DFT results

the manganese–tin neutral-atom pair in isolation (lowest electronic state found, relative to the separate atoms) was studied in scalar-relativistic MP2 (remark: not checked against measurements), where its energy relative to the separated atoms at R = 0.8 Å equals 377.3 eV, its energy relative to the separated atoms at R = 1 Å equals 161.2 eV, its energy relative to the separated atoms at R = 1.1 Å equals 106.8 eV, its energy relative to the separated atoms at R = 1.3 Å equals 43.71 eV, its energy relative to the separated atoms at R = 1.4 Å equals 31.31 eV and its energy relative to the separated atoms at R = 1.5 Å equals 21.05 eV.
Within scalar-relativistic ωB97M-V, the helium–osmium neutral-atom pair in isolation (lowest electronic state found, relative to the separate atoms) (remark: not checked against measurements; lacks spin-orbit coupling, which matters here) is found to have an energy relative to the separated atoms at R = 2 Å of 0.712 eV, an energy relative to the separated atoms at R = 2.2 Å of 0.461 eV, an energy relative to the separated atoms at R = 2.4 Å of 0.287 eV, an energy relative to the separated atoms at R = 2.6 Å of 0.170 eV, an energy relative to the separated atoms at R = 2.8 Å of 0.096 eV and an energy relative to the separated atoms at R = 3 Å of 0.051 eV.
Within scalar-relativistic Hartree-Fock, the bromine–strontium neutral-atom pair in isolation (lowest electronic state found, relative to the separate atoms) (remark: not checked against measurements) is found to have an energy relative to the separated atoms at R = 0.3 Å of 8484.5 eV, an energy relative to the separated atoms at R = 0.35 Å of 5747.7 eV, an energy relative to the separated atoms at R = 0.4 Å of 3976.6 eV, an energy relative to the separated atoms at R = 0.45 Å of 2862.0 eV, an energy relative to the separated atoms at R = 0.5 Å of 2138.5 eV and an energy relative to the separated atoms at R = 0.6 Å of 1157.0 eV.
Within scalar-relativistic ωB97M-V, an isolated pair of neutral Ni and Rh atoms (lowest electronic state found, relative to the separate atoms) (remark: not checked against measurements) is found to have an energy relative to the separated atoms at R = 0.3 Å of 8029.3 eV, an energy relative to the separated atoms at R = 0.35 Å of 5393.6 eV, an energy relative to the separated atoms at R = 0.4 Å of 3736.0 eV, an energy relative to the separated atoms at R = 0.45 Å of 2672.0 eV, an energy relative to the separated atoms at R = 0.5 Å of 1962.8 eV and an energy relative to the separated atoms at R = 0.6 Å of 1031.6 eV.
Within scalar-relativistic PBE0, an isolated pair of neutral Be and Ge atoms (lowest electronic state found, relative to the separate atoms) (remark: not checked against measurements) is found to have an energy relative to the separated atoms at R = 0.35 Å of 736.7 eV, an energy relative to the separated atoms at R = 0.4 Å of 537.1 eV, an energy relative to the separated atoms at R = 0.45 Å of 398.8 eV, an energy relative to the separated atoms at R = 0.5 Å of 297.5 eV, an energy relative to the separated atoms at R = 0.6 Å of 168.2 eV and an energy relative to the separated atoms at R = 0.7 Å of 99.45 eV.
an isolated pair of neutral Cu and I atoms (lowest electronic state found, relative to the separate atoms) was studied in scalar-relativistic PBE0 (remark: not checked against measurements), where its energy relative to the separated atoms at R = 2.2 Å equals -2.888 eV.
the rubidium–strontium neutral-atom pair in isolation (lowest electronic state found, relative to the separate atoms) was studied in scalar-relativistic MP2 (remark: not checked against measurements), where its energy relative to the separated atoms at R = 1.4 Å equals 52.09 eV, its energy relative to the separated atoms at R = 1.5 Å equals 37.86 eV, its energy relative to the separated atoms at R = 1.6 Å equals 27.83 eV, its energy relative to the separated atoms at R = 1.8 Å equals 15.58 eV, its energy relative to the separated atoms at R = 2 Å equals 8.964 eV and its energy relative to the separated atoms at R = 2.2 Å equals 5.521 eV.
an isolated pair of neutral Ti and Pt atoms (lowest electronic state found, relative to the separate atoms) was studied in scalar-relativistic CCSD(T) (remark: not checked against measurements), where its energy relative to the separated atoms at R = 0.35 Å equals 6436.1 eV, its energy relative to the separated atoms at R = 0.4 Å equals 4403.1 eV, its energy relative to the separated atoms at R = 0.45 Å equals 3090.9 eV, its energy relative to the separated atoms at R = 0.5 Å equals 2230.6 eV, its energy relative to the separated atoms at R = 0.6 Å equals 1234.5 eV and its energy relative to the separated atoms at R = 0.7 Å equals 696.5 eV.
Within scalar-relativistic Hartree-Fock, an isolated pair of neutral Cu and Y atoms (lowest electronic state found, relative to the separate atoms) (remark: not checked against measurements) is found to have an energy relative to the separated atoms at R = 0.25 Å of 11441.1 eV, an energy relative to the separated atoms at R = 0.3 Å of 7393.6 eV, an energy relative to the separated atoms at R = 0.35 Å of 4935.0 eV, an energy relative to the separated atoms at R = 0.4 Å of 3449.6 eV, an energy relative to the separated atoms at R = 0.45 Å of 2461.3 eV and an energy relative to the separated atoms at R = 0.5 Å of 1794.5 eV.
Within scalar-relativistic MP2, an isolated pair of neutral O and Re atoms (lowest electronic state found, relative to the separate atoms) (remark: not checked against measurements) is found to have an energy relative to the separated atoms at R = 0.2 Å of 9373.1 eV, an energy relative to the separated atoms at R = 0.3 Å of 3728.1 eV, an energy relative to the separated atoms at R = 0.35 Å of 2482.0 eV, an energy relative to the separated atoms at R = 0.4 Å of 1705.9 eV, an energy relative to the separated atoms at R = 0.45 Å of 1209.7 eV and an energy relative to the separated atoms at R = 0.5 Å of 877.8 eV.
the niobium–platinum neutral-atom pair in isolation (lowest electronic state found, relative to the separate atoms) was studied in scalar-relativistic CCSD(T) (remark: not checked against measurements; lacks spin-orbit coupling, which matters here), where its energy relative to the separated atoms at R = 1.1 Å equals 147.0 eV, its energy relative to the separated atoms at R = 1.2 Å equals 89.76 eV, its energy relative to the separated atoms at R = 1.3 Å equals 54.11 eV, its energy relative to the separated atoms at R = 1.4 Å equals 31.44 eV, its energy relative to the separated atoms at R = 1.5 Å equals 17.19 eV and its energy relative to the separated atoms at R = 1.6 Å equals 8.234 eV.
the boron–zirconium neutral-atom pair in isolation (lowest electronic state found, relative to the separate atoms) was studied in scalar-relativistic CCSD(T) (remark: not checked against measurements), where its energy relative to the separated atoms at R = 0.9 Å equals 60.04 eV, its energy relative to the separated atoms at R = 1 Å equals 36.05 eV, its energy relative to the separated atoms at R = 1.1 Å equals 21.69 eV, its energy relative to the separated atoms at R = 1.2 Å equals 12.54 eV, its energy relative to the separated atoms at R = 1.3 Å equals 6.858 eV and its energy relative to the separated atoms at R = 1.4 Å equals 3.250 eV.
Within scalar-relativistic LDA, the iridium–bismuth neutral-atom pair in isolation (lowest electronic state found, relative to the separate atoms) (remark: not checked against measurements) is found to have an energy relative to the separated atoms at R = 0.45 Å of 8262.9 eV, an energy relative to the separated atoms at R = 0.5 Å of 5746.9 eV, an energy relative to the separated atoms at R = 0.6 Å of 3017.0 eV, an energy relative to the separated atoms at R = 0.7 Å of 1701.3 eV, an energy relative to the separated atoms at R = 0.8 Å of 1000.1 eV and an energy relative to the separated atoms at R = 0.9 Å of 608.4 eV.
Within scalar-relativistic Hartree-Fock, the arsenic–tellurium neutral-atom pair in isolation (lowest electronic state found, relative to the separate atoms) (remark: not checked against measurements; the basis may hold a barely bound electron too tightly) is found to have an energy relative to the separated atoms at R = 0.4 Å of 4891.8 eV.
Within scalar-relativistic LDA, the chromium–tin neutral-atom pair in isolation (lowest electronic state found, relative to the separate atoms) (remark: not checked against measurements) is found to have an energy relative to the separated atoms at R = 0.3 Å of 7730.3 eV, an energy relative to the separated atoms at R = 0.35 Å of 5204.9 eV, an energy relative to the separated atoms at R = 0.4 Å of 3637.8 eV, an energy relative to the separated atoms at R = 0.45 Å of 2630.8 eV, an energy relative to the separated atoms at R = 0.5 Å of 1942.7 eV and an energy relative to the separated atoms at R = 0.6 Å of 1051.2 eV.
an isolated pair of neutral Zn and Tc atoms (lowest electronic state found, relative to the separate atoms) was studied in scalar-relativistic PBE0 (remark: not checked against measurements), where its energy relative to the separated atoms at R = 1.3 Å equals 35.92 eV, its energy relative to the separated atoms at R = 1.4 Å equals 23.74 eV, its energy relative to the separated atoms at R = 1.5 Å equals 15.35 eV, its energy relative to the separated atoms at R = 1.6 Å equals 9.772 eV, its energy relative to the separated atoms at R = 1.8 Å equals 3.730 eV and its energy relative to the separated atoms at R = 2 Å equals 1.242 eV.
Within scalar-relativistic r²SCAN, an isolated pair of neutral Na and Ti atoms (lowest electronic state found, relative to the separate atoms) (remark: not checked against measurements; r2SCAN's free Ti atom has a configuration that isn't the lowest in CCSD(T)) is found to have an energy relative to the separated atoms at R = 2.2 Å of 0.332 eV, an energy relative to the separated atoms at R = 2.4 Å of -0.133 eV and an energy relative to the separated atoms at R = 2.6 Å of -0.404 eV.
Within scalar-relativistic PBE0, the lithium–zirconium neutral-atom pair in isolation (lowest electronic state found, relative to the separate atoms) (remark: not checked against measurements) is found to have an energy relative to the separated atoms at R = 0.35 Å of 767.7 eV, an energy relative to the separated atoms at R = 0.4 Å of 554.0 eV, an energy relative to the separated atoms at R = 0.45 Å of 404.9 eV, an energy relative to the separated atoms at R = 0.5 Å of 300.7 eV, an energy relative to the separated atoms at R = 0.6 Å of 175.1 eV and an energy relative to the separated atoms at R = 0.7 Å of 108.8 eV.
the selenium–lead neutral-atom pair in isolation (lowest electronic state found, relative to the separate atoms) was studied in scalar-relativistic CCSD(T) (remark: not checked against measurements; lacks spin-orbit coupling, which matters here), where its energy relative to the separated atoms at R = 1.8 Å equals 3.492 eV, its energy relative to the separated atoms at R = 2 Å equals -1.706 eV and its energy relative to the separated atoms at R = 2.2 Å equals -3.746 eV.
Within scalar-relativistic ωB97M-V, the yttrium–lanthanum neutral-atom pair in isolation (lowest electronic state found, relative to the separate atoms) (remark: not checked against measurements) is found to have an energy relative to the separated atoms at R = 0.35 Å of 8413.0 eV, an energy relative to the separated atoms at R = 0.4 Å of 5767.5 eV, an energy relative to the separated atoms at R = 0.45 Å of 4135.8 eV, an energy relative to the separated atoms at R = 0.5 Å of 3065.5 eV, an energy relative to the separated atoms at R = 0.6 Å of 1759.4 eV and an energy relative to the separated atoms at R = 0.7 Å of 1025.6 eV.
Within scalar-relativistic r²SCAN, the chromium–cesium neutral-atom pair in isolation (lowest electronic state found, relative to the separate atoms) (remark: not checked against measurements) is found to have an energy relative to the separated atoms at R = 0.3 Å of 8238.3 eV, an energy relative to the separated atoms at R = 0.35 Å of 5573.0 eV, an energy relative to the separated atoms at R = 0.4 Å of 3927.5 eV, an energy relative to the separated atoms at R = 0.45 Å of 2833.3 eV, an energy relative to the separated atoms at R = 0.5 Å of 2046.6 eV and an energy relative to the separated atoms at R = 0.6 Å of 1107.2 eV.
an isolated pair of neutral V and Zr atoms (lowest electronic state found, relative to the separate atoms) was studied in scalar-relativistic LDA (remark: not checked against measurements), where its energy relative to the separated atoms at R = 0.25 Å equals 9538.5 eV, its energy relative to the separated atoms at R = 0.3 Å equals 6325.6 eV, its energy relative to the separated atoms at R = 0.35 Å equals 4263.7 eV, its energy relative to the separated atoms at R = 0.4 Å equals 2937.5 eV, its energy relative to the separated atoms at R = 0.45 Å equals 2103.0 eV and its energy relative to the separated atoms at R = 0.5 Å equals 1544.2 eV.
Within scalar-relativistic PBE0, the krypton–lutetium neutral-atom pair in isolation (lowest electronic state found, relative to the separate atoms) (remark: not checked against measurements) is found to have an energy relative to the separated atoms at R = 1.4 Å of 44.42 eV, an energy relative to the separated atoms at R = 1.5 Å of 30.87 eV, an energy relative to the separated atoms at R = 1.6 Å of 21.59 eV, an energy relative to the separated atoms at R = 1.8 Å of 10.67 eV, an energy relative to the separated atoms at R = 2 Å of 5.358 eV and an energy relative to the separated atoms at R = 2.2 Å of 2.752 eV.
Within scalar-relativistic PBE0, the helium–chromium neutral-atom pair in isolation (lowest electronic state found, relative to the separate atoms) (remark: not checked against measurements) is found to have an energy relative to the separated atoms at R = 0.05 Å of 9666.3 eV, an energy relative to the separated atoms at R = 0.07 Å of 6129.4 eV, an energy relative to the separated atoms at R = 0.1 Å of 3634.1 eV, an energy relative to the separated atoms at R = 0.125 Å of 2567.2 eV, an energy relative to the separated atoms at R = 0.15 Å of 1909.2 eV and an energy relative to the separated atoms at R = 0.2 Å of 1154.5 eV.
Within scalar-relativistic r²SCAN, an isolated pair of neutral O and As atoms (lowest electronic state found, relative to the separate atoms) (remark: not checked against measurements) is found to have an energy relative to the separated atoms at R = 1 Å of 33.24 eV, an energy relative to the separated atoms at R = 1.1 Å of 15.70 eV, an energy relative to the separated atoms at R = 1.2 Å of 5.526 eV, an energy relative to the separated atoms at R = 1.3 Å of -0.167 eV and an energy relative to the separated atoms at R = 1.4 Å of -3.158 eV.
Within scalar-relativistic LDA, the indium–antimony neutral-atom pair in isolation (lowest electronic state found, relative to the separate atoms) (remark: not checked against measurements) is found to have an energy relative to the separated atoms at R = 2.4 Å of -1.886 eV and an energy relative to the separated atoms at R = 2.6 Å of -2.229 eV.
Within scalar-relativistic r²SCAN, the potassium–gold neutral-atom pair in isolation (lowest electronic state found, relative to the separate atoms) (remark: not checked against measurements) is found to have an energy relative to the separated atoms at R = 1.3 Å of 42.15 eV, an energy relative to the separated atoms at R = 1.4 Å of 27.33 eV, an energy relative to the separated atoms at R = 1.5 Å of 17.55 eV, an energy relative to the separated atoms at R = 1.6 Å of 11.06 eV, an energy relative to the separated atoms at R = 1.8 Å of 3.786 eV and an energy relative to the separated atoms at R = 2 Å of 0.334 eV.
the cobalt–strontium neutral-atom pair in isolation (lowest electronic state found, relative to the separate atoms) was studied in scalar-relativistic LDA (remark: not checked against measurements), where its energy relative to the separated atoms at R = 2 Å equals -1.987 eV and its energy relative to the separated atoms at R = 2.2 Å equals -2.241 eV.
the beryllium–tellurium neutral-atom pair in isolation (lowest electronic state found, relative to the separate atoms) was studied in scalar-relativistic r²SCAN (remark: not checked against measurements), where its energy relative to the separated atoms at R = 0.125 Å equals 9499.0 eV, its energy relative to the separated atoms at R = 0.15 Å equals 6936.3 eV, its energy relative to the separated atoms at R = 0.2 Å equals 4098.9 eV, its energy relative to the separated atoms at R = 0.25 Å equals 2589.3 eV, its energy relative to the separated atoms at R = 0.3 Å equals 1709.8 eV and its energy relative to the separated atoms at R = 0.35 Å equals 1180.7 eV.
the magnesium–cesium neutral-atom pair in isolation (lowest electronic state found, relative to the separate atoms) was studied in scalar-relativistic CCSD(T) (remark: not checked against measurements), where its energy relative to the separated atoms at R = 0.2 Å equals 11420.8 eV, its energy relative to the separated atoms at R = 0.25 Å equals 7053.9 eV, its energy relative to the separated atoms at R = 0.3 Å equals 4703.0 eV, its energy relative to the separated atoms at R = 0.35 Å equals 3263.2 eV, its energy relative to the separated atoms at R = 0.4 Å equals 2306.0 eV and its energy relative to the separated atoms at R = 0.45 Å equals 1674.2 eV.
Within scalar-relativistic r²SCAN, the sodium–zirconium neutral-atom pair in isolation (lowest electronic state found, relative to the separate atoms) (remark: not checked against measurements) is found to have an energy relative to the separated atoms at R = 0.2 Å of 8352.4 eV, an energy relative to the separated atoms at R = 0.25 Å of 5205.6 eV, an energy relative to the separated atoms at R = 0.3 Å of 3394.9 eV, an energy relative to the separated atoms at R = 0.35 Å of 2317.0 eV, an energy relative to the separated atoms at R = 0.4 Å of 1649.9 eV and an energy relative to the separated atoms at R = 0.45 Å of 1215.4 eV.
Within scalar-relativistic Hartree-Fock, the chlorine–iron neutral-atom pair in isolation (lowest electronic state found, relative to the separate atoms) (remark: not checked against measurements) is found to have an energy relative to the separated atoms at R = 1.8 Å of -0.652 eV.